According to r²SCAN, MnFe2Ir5 in Pbam has a theoretical band gap of 0.00 eV.
According to r²SCAN, Pd3Au2 in P21/m has a sizes of spin moments (with spin-orbit coupling, Pd) of 0.00 μB and a net spin moment (with spin-orbit coupling) of 0.00 μB per formula unit.
At the r2SCAN+rVV10 level, C18H28Cl2F10P2Pd in P-1, no. 2 shows an energy of formation of -0.52 eV/atom.
According to r²SCAN, recoil-free γ-ray resonance absorption by ruthenium-99 in Ru2VMg in P4/mmm, no. 123 has an isomer shift against Ru metal (Ru) of -0.11 mm/s, a quadrupole coupling (Ru) of -0.14 mm/s, a field gradient Vzz (Ru) of -1.80 ×10²¹ V/m² and a field gradient's asymmetry (Ru) of 0.00.
According to r²SCAN, ZnCuNaF6 in P-31c, no. 163 has an energy of formation of -2.31 eV/atom.
At the r2SCAN+rVV10 level, C20H13ClS in P-1 shows a nearest neighbours (C–H) of 1.08 Å, a nearest neighbours (C–C) of 1.37 Å, a nearest neighbours (C–Cl) of 1.74 Å and a nearest neighbours (C–S) of 1.77 Å.
According to r2SCAN+rVV10, Sn3Se2S in Immm has an elastic constant (C11) of 99.9 GPa, an elastic constant (C12) of 13.0 GPa, an elastic constant (C13) of 60.1 GPa, an elastic constant (C22) of 146 GPa, an elastic constant (C23) of 12.2 GPa and an elastic constant (C33) of 99.3 GPa.
According to r2SCAN+rVV10, Tl2ThI2Br4 in C2/m has an energy above hull of 46 meV/atom, a cohesive energy of 3.58 eV/atom, a density of 5.89 g/cm³ and a formation energy with spin-orbit coupling of -1.331 eV/atom.
At the r²SCAN level, NaHoP2O7 in P21/c shows an electron mass (at 9° from c) of 0.51 m_e, an electron mass (along b) of 0.53 m_e and an electron mass (at 9° from the normal to the bc plane) of 0.57 m_e.
At the r²SCAN level, VMn4Al3 in P4/mmm shows a shear modulus of 65.5 GPa, a Young's modulus of 159 GPa, a Poisson ratio of 0.22, a density of 5.20 g/cm³, a hydrostatic bulk modulus of 93.0 GPa and a universal anisotropy index of 2.8.
At the r²SCAN level, TlAg2HgF8 in F222 shows an electron density of states mass of 14 m_e, an effective density of conduction states at 300 K of 1.3e+21 per cm³, a distance to the next conduction band of its spin of 0.03 eV, a hole mass of 44 m_e, a hole density of states mass of 18 m_e and an effective density of valence states at 300 K of 2e+21 per cm³.
According to r²SCAN, Ga4Mg5 in C2/m, no. 12 has an absorption of a small sphere in water (400 to 700 nm) of 8.4 μm²/μm³ and an absorption of a small sphere in water (700 to 1350 nm) of 4.5 μm²/μm³.
According to r2SCAN+rVV10, Y4SbTe7 in P-4m2, no. 115 has a unscreened plasma energy of free electrons of 4.93 eV, a least unscreened plasma energy over polarisations of 0.16 eV, a lowest plasmon of 16.08 eV, a sunlight absorbed by an opaque piece of 52 %, a daylight through a 10 nm film of 55 % and a width of hyperbolic range of 1.26 eV.
At the r²SCAN level, IrPtIn2 in P4/mmm shows a nearest neighbours (Ir–In) of 2.80 Å and a nearest neighbours (Pt–In) of 2.88 Å.
According to r²SCAN, AuPt4Ca2Si3 in P-4m2, no. 115 has a mean Bader charge (Ca) of 1.46 e, a mean Bader charge (Pt) of -1.36 e, a mean Bader charge (Au) of -0.43 e and a mean Bader charge (Si) of 0.98 e.
According to r²SCAN, SnRh2Sr in P6_3/mmc, no. 194 has a width of hyperbolic range of 0.00 eV and a mean interband ε2 from 800 to 2500 nm of 36.
At the r²SCAN level, ZnLaAsN in R3m, no. 160 shows an absorption of a small sphere in water (400 to 700 nm) of 17 μm²/μm³ and an absorption of a small sphere in water (700 to 1350 nm) of 9.7 μm²/μm³.
According to r²SCAN, NiPt2 in P-3m1 has a unscreened plasma energy of free electrons of 6.85 eV, a least unscreened plasma energy over polarisations of 2.91 eV, a plasmonic quality −ε1/ε2 at 633 nm of 0.63, a sunlight absorbed by an opaque piece of 25 %, a daylight through a 10 nm film of 17 % and a width of hyperbolic range of 0.09 eV.
According to r²SCAN, Cu3AsSe2S2 in C2, no. 5 has a field gradient Vzz (As) of 2.29 ×10²¹ V/m², a field gradient's asymmetry (As) of 0.81, a quadrupole coupling size (As) of 17.2 MHz, a highest NQR line (As) of 9.50 MHz, a field gradient Vzz (Se) of 42.7 ×10²¹ V/m² and a field gradient's asymmetry (Se) of 0.05.
At the r2SCAN+rVV10 shifted to the HSE06 gap level, AuHgRbSe2 in P2/c, no. 13 shows a refractive index at long wavelengths of 2.48, an electronic permittivity of 6.13, a refractive index at 589 nm of 2.74, a birefringence at long wavelengths of 0.130, a birefringence at 589 nm of 0.246 and an onset of direct absorption at 1 per μm of 2.57 eV.
According to r2SCAN+U, NiTi2O10P2 in P2_1/c, no. 14 has an electron mass (along b) of 4.8 m_e, an electron mass (at 24° from the normal to the bc plane) of 6.9 m_e and an electron mass (at 24° from c) of 19 m_e.
At the r²SCAN level, Pu2BaLiN4 in Cmcm, no. 63 shows a field gradient Vzz (Li) of 0.10 ×10²¹ V/m², a field gradient's asymmetry (Li) of 0.17, a quadrupole coupling size (Li) of 0.096 MHz, a highest NQR line (Li) of 0.048 MHz, a field gradient Vzz (Ba) of 10.4 ×10²¹ V/m² and a field gradient's asymmetry (Ba) of 0.42.
At the r²SCAN level, Bi2Pt2Pd in R-3m, no. 166 shows a quadrupole coupling size (Bi) of 150 MHz and a highest NQR line (Bi) of 25.0 MHz.
According to r2SCAN+rVV10 shifted to the HSE06 gap, ScTlTe2 in P6_3/mmc, no. 194 has a refractive index at long wavelengths of 3.19, an electronic permittivity of 10.2, a refractive index at 589 nm of 4.10, a birefringence at long wavelengths of 0.110, a birefringence at 589 nm of 0.361 and an onset of direct absorption at 1 per μm of 1.87 eV.
According to r2SCAN+rVV10, PaGaCl5 in C2/c, no. 15 has a nearest neighbours (Pa–Cl) of 2.59 Å and a nearest neighbours (Ga–Cl) of 2.90 Å.
According to r2SCAN+rVV10, Np3Tl4NaS8 in R-3m, no. 166 has a site moments (Np) of 3.20 μB.
At the r2SCAN+rVV10 level, La6GeAs2Te3 in C2/m shows a states at the Fermi level per eV per atom of its element (Te 5s) of 0.002 and a states at the Fermi level per eV per atom of its element (Te 5p) of 0.066.
At the r²SCAN level, TiPN3 in C2/c, no. 15 shows an elastic constant (C11) of 414 GPa, an elastic constant (C12) of 162 GPa, an elastic constant (C13) of 145 GPa, an elastic constant (C22) of 336 GPa, an elastic constant (C23) of 133 GPa and an elastic constant (C33) of 490 GPa.
According to r²SCAN, AuCu3Ba2Sb4 in P-4m2, no. 115 has a permittivity at 633 nm (ε1) of 9.1 and a permittivity at 633 nm (ε2) of 10.
At the r²SCAN level, SnSc2 in Pnma, no. 62 shows a volume of 23.0 Å³/atom.
According to r2SCAN+rVV10, ZnRb2Cs2As2 in R-3m, no. 166 has an energy of formation of -0.57 eV/atom.
At the r2SCAN+U level, Ca2MnGaO5 in Pnma shows a volume of 12.3 Å³/atom.